With MACE-MPA-0+D3(BJ) (machine-learned potential), we obtain for neutral Vac$_{As}$ (next to 3 Al and 1 In) in InAl$_{5}$As$_{6}$ (space group C2) (48-site supercell, all Δμ = 0 relative to the elemental phases) an E$_{form}$ of 2.7 eV.
With GGA-PBEsol, we obtain for neutral C$_{i}$ in YSc$_{3}$C$_{2}$S$_{2}$ (space group P3m1) (32-atom supercell) a mean density of states in a window of roughly ±0.4 eV centred on E$_{F}$ of 0.164 states/eV per atom.
With HSE, we obtain for the (100) surface of Sc4SiPS2 (space group I-4m2) (7.9 Å film) a workfunction of 3.4 eV.
With GGA-PBEsol, we obtain for Zr$_{4}$PtZn (space group C2/m) an E$_{form}$ of -0.5 eV per atom.
With HISS, we obtain for a sheet of ZrSn$_{3}$S$_{7}$Se (space group Pm) (1 layer thick) a m$_{e}$* of 0.33 m_0.
With BEEF-vdW, we obtain for the (110) facet of MnCu$_{2}$Ga (space group Fm-3m) (film thickness 6.2 Å) a magnetization M of 1.0 μB/atom.
With r²SCAN, we obtain for neutral Te$_{Pd}$ (next to 2 Sb and 4 Te) in Pd$_{2}$SbTe$_{3}$ (space group P-3) (36-site supercell, all Δμ = 0 relative to the elemental phases) an E$_{form}$ of 1.6 eV.
With N12, we obtain for Ti2Ru3Sb2 (space group R3m) a harmonic average of the effective mass of holes over crystal directions of 0.518 m_0.
Calculations on Nb$_{Hf}$ in a sheet of HfZrS$_{2}$Te$_{2}$ (on 1 of 6 sublattice sites) with HSE yield a computed gap between the highest occupied and lowest unoccupied levels of 0.000 eV.
Calculations on the (110) facet of vanadium nitride (space group I4$_{1}$md) (film thickness 4.7 Å) with HSE yield a valence band maximum below the vacuum level of 3.6 eV.
With r²SCAN, we obtain for Si$_{Ga}$ in Ti$_{3}$Zn$_{2}$Ga (space group C2/m) (on 1 of 6 sublattice sites) a mean density of states in a window of roughly ±0.4 eV centred on E$_{F}$ of 0.823 states/eV per atom.
Calculations on the (010) facet of TiCoSi (space group P2$_{1}$/m) (film thickness 5.5 Å) with GGA-PBEsol yield a computed band gap E$_{g}$ of 0.0 eV.
With GGA-PBEsol, we obtain for neutral Mo$_{W}$ in TaW$_{2}$Mo$_{5}$ (space group I4/mmm) (32-site supercell, all Δμ = 0 relative to the elemental phases) an E$_{form}$ of 0.0 eV.
With r²SCAN, we obtain for Pb$_{Na}$ in Na$_{2}$AgP (space group Cmcm) (on 1 of 16 sublattice sites) a substitutional energy of 1.6 eV.
Calculations on Cu$_{Ir}$ (site 2 of 2) in VMoIr$_{6}$ (space group P-6m2) (Cu doping level: 8.33%) with r2SCAN+SOC yield a mean density of states in a window of roughly ±0.4 eV centred on E$_{F}$ of 0.597 states/eV per atom.
With r²SCAN, we obtain for neutral Vac$_{F}$ in WPO$_{4}$F (space group C2/c) (28-site supercell, all Δμ = 0 relative to the elemental phases) an E$_{form}$ of 1.8 eV.